First-principles data

[HISS] monoclinic hafnium(IV) oxide (space group P2₁/c), nitrogen incorporated on the oxygen sublattice, on the O site with 3 Hf neighbours at a mean 2.08 Å, net spin 0 μB at charge +1 and 1 μB at charge 0 (remark: one charge is never the lowest (negative U); this method missed its lab check): (+1/0) charge transition level above the VBM = 2.19 eV, (+1/0) charge transition level below the CBM = 4.39 eV